Simulation summary

Q: What does transition-state theory on r2SCAN+rVV10 give for the reaction O-H* + SiMe3(NMe2) → O-SiMe3* + HNMe2 (SiMe3(NMe2) = (dimethylamino)trimethylsilane) on methyl-functionalized amorphous SiO₂ (model of SiOCH) with 2.8 Si-CH₃/nm² and 1.4 OH/nm² (1.45 nm² cell, gas at 10 Pa) (remark: not checked against measurements; one patch of a glass that a learned potential made; the slab may have a lower form)?
A: The activation energy from the local Arrhenius slope for gaseous product desorption at 250 °C is 0.30 eV, the log10 of the pre-exponential of the product desorption step in s⁻¹ at 250 °C is 15.7 and the base-10 logarithm of the product desorption rate constant in s⁻¹ at 250 °C is 12.8.

Task: estimate the a mean-field microkinetic model on RPBE//rev-vdW-DF2 (worse than guessing on published processes) result for thermal ALD of RhSi on Si-terminated MnP-type RhSi(011) (axes b < a < c) from Rh(CH2CHCH2)3, then SiH4 (doses: 10 Pa for 2 s then 100 Pa for 10 s, with 5 s purges) (remark: this model missed its lab check; growth from the precursor alone may be false; the precursor already loosens a ligand as it lands; the model has no sink for the precursor's carbon, so any that stays limits growth; no growth of RhSi, with solid SiC favoured; that may be false, as this functional puts deposition too far uphill).
Answer: net growth per cycle (GPC) of Rh at 100 °C 0.036 atoms/nm² and net growth per cycle (GPC) of Si at 100 °C 0.048 atoms/nm²

Task: estimate the HSE06 result for a vacancy of C next to a vacancy of C in 4H-SiC (P63mc) (4H polytype, charge +1, spin 1/2, on the hexagonal site of C and the quasi-cubic site of C, about Cs symmetry, nucleus: Si with 2 C at 2.02 to 2.03 Å and 3 Si at 2.38 to 2.64 Å, 2.62 Å from the atom with the most spin) (remark: the isotropic part lacks core polarization).
Answer: ²⁹Si principal hyperfine coupling constant (smallest in magnitude) 84.0 MHz, ²⁹Si principal hyperfine coupling constant (intermediate in magnitude) 104 MHz and ²⁹Si principal hyperfine coupling constant of largest magnitude 115 MHz

Task: estimate the optB88-vdW//rev-vdW-DF2 result for the bond-breaking step HCHO* → HCO* + H* on fluorine-precovered iridium (111), 13.6 F nm⁻² (1.03 nm² cell) (remark: the same calculation in rev-vdW-DF2 missed its lab check on clean surfaces' barriers).
Answer: Ea from the adsorbed reactant 0.70 eV and reverse barrier height, Eb,rev, from products at infinite separation on the surface 0.91 eV

Q: What does LDA give for HfO₂ in the tetragonal P42/nmc structure with Y replacing 6.25% of the cations, charge-balanced by vacancies on 1.56% of the O sites (clamped to the polar phase's (111) plane at -3% biaxial strain, in its own lowest orientation, one quasi-random Hf30Y2O63 cell) (remark: not checked against measurements; the tetragonal cell is distorted, and is tetragonal only on average)?
A: The short lattice constant of the pseudocubic cell is 5.060 Å, the second-longest pseudocubic lattice parameter is 5.078 Å and the longest pseudocubic lattice constant is 5.190 Å.

Task: estimate the DLPNO-CCSD(T)/CBS//B3LYP-D4 plus ωB97M-V/SMD solvation result for cleavage of the Si–C bond in Si(OH)F₂-CH₃, a molecular model of low-k organosilicate glass, by the OH⁻ ion in water (3 further explicit waters, etchant at 1 mol/L, associative path) (remark: this method missed its lab check; the change with temperature is unreliable).
Answer: per-bond log10 TST rate (rate in s⁻¹) for 1 M etchant at T = 80 °C -10.3

Task: estimate the RPBE on rescaled rev-vdW-DF2 geometries result for O penetration into Ta(110) (1.6 O atoms/nm², from its most stable site up to 2.15 Å deep to that 2.15 to 4.3 Å deep).
Answer: overall activation energy (no ZPE) 0.76 eV

Task: estimate the optB88-vdW//rev-vdW-DF2 result for dissociation of adsorbed SiH₃I into adsorbed SiH₂I and an adsorbed H atom on Si-terminated IrSi(011) (axes b < a < c) (remark: not checked against measurements).
Answer: reaction energy with each species adsorbed separately -1.48 eV

Task: estimate the rev-vdW-DF2//r2SCAN+rVV10 result for the reaction [C4H9S]* + Mo(NtBu)2(NMe2)2 → NMe2* + [C4H9S]Mo(NtBu)2(NMe2) (Mo(NtBu)2(NMe2)2 = bis(tert-butylimido)bis(dimethylamido)molybdenum) at a full inhibitor layer of butanethiol (bound by BuSH → C4H9S* + ½ H2; 5.6 per nm²), less one molecule per cell, on clean TiN(100) (1.78 nm² cell) (remark: not checked against measurements; from a constrained structure, not a true saddle; its electronic state is in doubt; the reference layer relaxed to a lower form).
Answer: surface reaction barrier starting from the adsorbed state 6.27 eV

Task: estimate the r2SCAN result for wurtzite-type Al₀.₇₅Sc₀.₂₅N containing Hf at 6.25% of cation sites and charge-balancing cation vacancies at 2.08% of cation sites ((0001) film at -2% biaxial strain, one quasi-random Al32Sc12Hf3N48 cell, single domain) (remark: not checked against measurements).
Answer: e33 2.14 C/m², e31 -0.72 C/m², e15 -0.35 C/m² and thin-film piezoelectric stress constant e31,f (clamped) -1.83 C/m²

Task: estimate the r2SCAN-D4//ωB97X-D3(BJ) result for the gas-phase dissociative ionization e⁻ + CH2Cl → CHCl⁺ + H + 2 e⁻ (remark: not checked against measurements).
Answer: thermochemical reaction threshold ΔE(0 K) 13.50 eV

Task: estimate the r2SCAN+rVV10//rev-vdW-DF2 result for the surface reaction Al(CH₃CH(CH₂)CH₃)Cl₂(ads) → AlCl₂(ads) + CH₃CH(CH₂)CH₃(ads) on CoAl(110), Al/Co-terminated (remark: this method puts whole depositions too far uphill; the slab's lower magnetic state isn't used).
Answer: reaction energy with each species adsorbed separately -0.46 eV

Task: estimate the PBEsol result for the perovskite phase of BaSnO₃ ((110) film at -2% biaxial strain, space group Imma, pseudocubic axes a ≤ b, single domain at 0 K and fixed strain) (remark: not checked against measurements; functionals give different space groups).
Answer: average static permittivity ⟨εs⟩ 18.7, out-of-plane static dielectric constant 19.3, static dielectric constant along a 19.3, total (electronic + ionic) dielectric constant along b 19.3 and static relative permittivity along the c axis 17.4

Task: estimate the r2SCAN+rVV10 result for polar orthorhombic (Pca21) HfO2 (clamped to the polar phase's (111) plane at -1% biaxial strain, in its own lowest orientation).
Answer: volume per cation 32.71 Å3 and mean in-plane stress (tensile positive) -4.3 GPa

Task: estimate the harmonic transition-state theory on rev-vdW-DF2 result for the elementary step BN* → B* + N* on the Ru/Si-terminated (110) surface of RuSi in the CsCl structure (remark: this method missed its lab check on barriers; the surface itself rearranges; only an estimate, as no saddle converged).
Answer: decadic logarithm of the forward rate coefficient in s⁻¹ at 200 °C -1.7, decadic logarithm of the forward rate coefficient in s⁻¹ at 300 °C 0.8, decadic logarithm of the forward rate coefficient in s⁻¹ at 400 °C 2.6 and log10 of the backward rate constant in site⁻¹ s⁻¹ at 300 °C and unit coverages 8.5

Q: What does ωB97M-V//ωB97X-D3(BJ) give for gaseous IrF3Cl (name: chlorotrifluoroiridium) (remark: a ground state's spin is unsure)?
A: The E(cation//cation) − E(cation//neutral) is -0.41 eV.